Calculated properties

1. BaGePoO6 [P-6c2]: r2SCAN shortest Ge–O bond length 1.91 angstrom, shortest Po–O bond length 2.05 angstrom, shortest Ba–O bond length 2.71 angstrom